Q: What does r²SCAN ΔSCF on HSE06 geometries give for a Ga atom (bonded to 1 H at 1.60 Å and 3 O at 1.81 to 1.88 Å; bonded to the added H; 0.6 Å into the β-Ga2O3 from the interface) at interstitial H (charge -1; 1.1 Å into the β-Ga2O3 from the interface) in a stack of a-SiO₂/β-Ga₂O₃(2̄01) (remark: atoms' shifts narrowly missed their lab check; one small model of the interface; includes a wider rearrangement of the stack; a lower structure may be missing)?
A: The core-level Ga 2p binding-energy shift (relative to the mean line inside the β-Ga2O3 without the defect) is -0.55 eV.